* Lu₃PbC (space group Pm3̄m): DFT (PBEsol) formation enthalpy -0.60 eV/atom
* LaCd₃ (space group Fm3̄m): DFT (r2SCAN) (remark: doubtful: it includes the strain energy of another functional's geometry) formation enthalpy -0.36 eV/atom